DFT results

| crystal | space group | theory | V/N [Å^3/atom] |
|---|---|---|---|
| Mo2WRh5 | Amm2 | HISS+SOC | 13.9 |